First-principles data

| formula | case | theory | remark | result |
|---|---|---|---|---|
| amorphous InGaZnO4 | In atom (neighbours O at 2.07, 2.11, 2.14, 2.17 and 2.20 Å; nearest metal Zn at 3.06 Å; 2.31 Å from the defect) at an O vacancy (charge +2; the missing O was bonded to 2 In, 1 Ga and 1 Zn; nearest metals In at 2.3 Å, Zn at 2.4 Å, In at 2.5 Å, Ga at 2.8 Å and Zn at 3.3 Å) | LAK ΔSCF on r²SCAN geometries | not checked against measurements; a learned potential made the glass; without the cell's charged background, about 0.2 eV higher per unit of positive charge | core-level In 3d binding-energy shift (relative to its element's mean in the defect-free film) 0.51 eV |
| CH3CH(CH)O on the Si/Ti-terminated C54 TiSi2(131) surface (a < b < c setting) | - | RPBE//rev-vdW-DF2 | the same calculation in rev-vdW-DF2 missed its lab check | formation energy (against CH4(g), H2O(g) and H2(g)) 2.55 eV |